Simulation summary

Ir4La2MgSi3 (C222), Au at the Ir position (site 2 of 3), 1 out of 12 by DFT-r2SCAN -> ΔE_sub 1.71 eV
LaSrSi3 (Cmcm) by DFT-r2SCAN -> electronic DOS in a window of about ±0.2 eV centered on the Fermi energy 0.502 states/eV per atom
AgCo3Nb2 (Ama2) by vdW-DF-cx -> electronic DOS in a window of about ±0.4 eV centered on the Fermi energy 1.260 states/eV per atom
HfNi2Si2 (I4/mmm), Cu substituting for Ni, 25% Cu by r2SCAN-L -> electronic DOS in a window of about ±0.4 eV centered on the Fermi energy 0.431 states/eV per atom
MoTa (P4mm), neutral N in an interstitial position, 24-atom simulation cell, Ta-rich chemical potentials by WC (remark: doubtful: it includes the strain energy of another functional's geometry) -> formation energy -2.52 eV
CoNiAl6 (R3m), neutral Al vacancy (site 1 of 6), 32-atom cell by DFT-PBEsol -> electronic DOS in a window of about ±0.4 eV centered on the Fermi energy 0.680 states/eV per atom, spin polarization around the Fermi energy -29.52 %, total spin magnetic moment of the cell 5.53 μ_B, maximum spin magnetic moment on a single atom 1.248 μ_B
Ni5Pd5Co2 (C2/m) by DFT-PBEsol -> electronic DOS in a window of about ±0.4 eV centered on the Fermi energy 1.280 states/eV per atom, spin polarization around the Fermi energy -59.22 %, maximum spin magnetic moment on a single atom 1.932 μ_B
Hf2MnB2 (P4/mbm) by MS-B86bl -> electronic DOS in a window of about ±0.4 eV centered on the Fermi energy 0.383 states/eV per atom
Au2Fe7AlZr2 (Pm), far configuration by mTASK -> electronic DOS in a window of about ±0.4 eV centered on the Fermi energy 0.611 states/eV per atom, spin polarization around the Fermi energy -37.93 %, total spin magnetic moment of the cell 34.6 μ_B, maximum spin magnetic moment on a single atom 2.886 μ_B
Nb3CN2 (P-6m2), P at the N position (site 2 of 3), 1 out of 16 by OFR2 (remark: doubtful: it includes the strain energy of another functional's geometry) -> ΔE_sub 2.93 eV
Ru12Mo3V (Imm2) by HISS -> computed energy gap 0.00 eV
WRuO5 (Pmma), neutral Ru-on-W antisite defect, pure-element reservoirs, 28-atom supercell by DFT-HSE06 (remark: doubtful: it includes the strain energy of another functional's geometry) -> formation energy 6.01 eV
Mg2GeO4 (Fd-3m), Br substituting for O, 1 in 32 by SCAN -> total spin magnetic moment of the cell 1 μ_B, maximum spin magnetic moment on a single atom 0.283 μ_B
Ni2Co5Mn3 (P4mm) by DFT-PBEsol (remark: not the ground state) -> unit-cell parameter a 2.425 Å, unit cell dimension c 17.52 Å
Fe2PdAl2B2 (Cmmm) by PET-OMat-S (machine-learned potential) (remark: without LO-TO splitting) -> top zone-centre optical mode 858 cm^-1
WCs2SBr5 (I4mm), P at the S position, 1 out of 4 by DFT-HSE06 (remark: doubtful: it includes the strain energy of another functional's geometry) -> ΔE_sub 1.23 eV
Pd2P (Fm-3m), (111) surface, 13.0 Å film by DFT-HSE06 -> WF 4.37 eV
PdPt14Ru (P4/mmm), neutral Pt vacancy (site 5 of 5), pure-element reservoirs, 32-atom supercell by DFT-HSE06 (remark: doubtful: it includes the strain energy of another functional's geometry) -> formation energy 0.98 eV
Ga2Rh2Sr (P4/nmm), (100) slab, film 4.3 angstroms in thickness by DFT-r2SCAN -> WF 3.17 eV
L12 Rh3Ti by DFT-r2SCAN -> unit-cell parameter a 3.825 Å; vs experiment: a = 3.815 Å (77.5 to 80 at% Rh, annealed 600 to 1630 C)
In2La4O (I4/mmm), (100) slab, film 7.3 angstroms in thickness by r2SCAN+D3(BJ) -> electronic DOS in a window of about ±0.2 eV centered on the Fermi energy 1.197 states/eV per atom
Ti4N5 (I4/m), (100) surface, 9.9 Å film by DFT-PBEsol -> electronic DOS in a window of about ±0.2 eV centered on the Fermi energy 0.182 states/eV per atom
ZnRh2Ge (Fm-3m), (110) slab, film 8.4 angstroms in thickness by optB88-vdW -> computed energy gap 0.00 eV
Al4NiPt2Cu (Pmmm) by MS-B86bl -> electronic DOS in a window of about ±0.4 eV centered on the Fermi energy 0.296 states/eV per atom, energy relative to the composition-weighted average of Pt3NiAl4 and Cu3NiAl4 in their P4/mmm forms -17.54 meV atom⁻¹
PtCoFe (I4mm) by MACE-MPA-0 (machine-learned potential) -> polycrystalline shear modulus in the Voigt-Reuss-Hill approximation 82.92 GPa, modulus of elasticity (Hill average) 218.1 GPa, C11 346.1 GPa, C12 77.44 GPa, C13 168.1 GPa, C33 249.1 GPa
Ta4SnC2As (P-6m2) by rev-vdW-DF2 (remark: doubtful: it includes the strain energy of another functional's geometry) -> formation energy -0.50 eV/atom
Hf4SiN2 (Cmcm), Ge at the Si position, 1 out of 4 by DFT-PBEsol -> ΔE_sub 0.19 eV
Sn2HfS4Se2 (C2/m), two-dimensional structure, number of layers: 3 by r2SCAN+rVV10 -> me* 0.62 mₑ
Cr2La2CSi2 (I4/mmm), (100) slab, film 9.9 angstroms in thickness by DFT-r2SCAN -> average nearest-neighbor distance ⟨dNN⟩ 2.280 Å, separation of the film's two opposite outermost atomic planes 8.376 Å, shortest interatomic distance d_min 1.853 Å
MgSbSe2Br (C2/m), (010) slab, film 7.9 angstroms in thickness by DFT-PBEsol -> E_vac − E_CBM 4.03 eV
Ta2Sr3O8 (R-3m) by DFT-HSE06 -> computed energy gap 5.75 eV
SnGa3Pd (P2_1/m), (010) slab, film 5.8 angstroms in thickness by DFT-r2SCAN -> WF 4.49 eV